Computed values

Ba3Sr3S2Se4 (Cm); GGA-PBEsol; K$_0$: 44 GPa
W5Nb3 (P-4m2); PET-MAD-S 1.6 (machine-learned potential); K$_0$: 205 GPa
SrAu$_2$In (R$\bar{3}$m, No. 166); GGA-PBEsol; K$_0$: 52 GPa
CsLiSnF$_6$ (P312, No. 149); SevenNet-0 (machine-learned potential); K$_0$: 22 GPa
FeNbF$_6$ (Fm$\bar{3}$m, No. 225); GGA-PBEsol; K$_0$: 86 GPa
WRh5 (P-62m); GGA-PBEsol; K$_0$: 311 GPa
Mg2BeCdS4 (R3m); PET-OMat-S (machine-learned potential); K$_0$: 59 GPa
InGa2PAs2 (Cm); PET-OMat-S (machine-learned potential); K$_0$: 59 GPa
AgNa$_2$YCl$_6$ (R3, No. 146); GGA-PBEsol; K$_0$: 29 GPa
TaCoNi (Imma, No. 74); HSE; K$_0$: 256 GPa
AlB$_2$N$_2$P (I$\bar{4}$m2, No. 119); PET-OMat-S (machine-learned potential); K$_0$: 202 GPa
SrAgGa$_3$ (I4mm, No. 107); MACE-MPA-0 (machine-learned potential); K$_0$: 45 GPa
NaBaCaAgBr$_6$ (R3, No. 146); GGA-PBEsol; K$_0$: 23 GPa
Zr$_2$NiAl$_8$ (P4/mmm, No. 123); GGA-PBEsol; K$_0$: 113 GPa
ordered Sn$_{0.6}$Si$_{0.4}$ (R3m, No. 160); PET-OMAD-S (machine-learned potential); K$_0$: 53 GPa
Zr2ScAl9 (P-3m1); r²SCAN; K$_0$: 106 GPa
Ga2AlBAs4 (P-42m); PET-OMat-S (machine-learned potential); K$_0$: 74 GPa
MgCu2SiS2Se2 (Fmm2); GGA-PBEsol; K$_0$: 75 GPa
Ba$_2$BiI (R$\bar{3}$m, No. 166); GGA-PBEsol; K$_0$: 21 GPa
Mg$_2$SnGeN$_4$ (Pmn2$_1$, No. 31); HSE; K$_0$: 151 GPa
RuIrGa$_2$ (Fm$\bar{3}$m, No. 225); PET-OMAD-S (machine-learned potential); K$_0$: 216 GPa
Na2Ag2Al (Immm); HSE; K$_0$: 29 GPa
Hf$_5$Au (P4/mmm, No. 123); vdW-DF3-opt1; K$_0$: 122 GPa
Y$_2$NiZn (P4/mmm, No. 123); HSE; K$_0$: 70 GPa
BaY$_3$Pd (Pm$\bar{3}$m, No. 221); r²SCAN; K$_0$: 43 GPa
InAsS$_4$ (I$\bar{4}$, No. 82); GGA-PBEsol; K$_0$: 18 GPa
Na$_2$AlGaS$_4$ (I$\bar{4}$, No. 82); GGA-PBEsol; K$_0$: 36 GPa
Y$_4$AsP$_2$Se (P2/m, No. 10); BEEF-vdW; K$_0$: 81 GPa
As4SO3 (P1); rVV10; K$_0$: 26 GPa
CaInGeH (P3m1); HISS; K$_0$: 47 GPa
ordered Sn$_{0.2}$Ge$_{0.4}$Si$_{0.4}$ (Imm2, No. 44); PET-MAD-S 1.6 (machine-learned potential); K$_0$: 66 GPa
Mg$_3$Ni$_2$Pd$_4$Sb$_3$ (Imm2, No. 44); MACE-MPA-0 (machine-learned potential); K$_0$: 106 GPa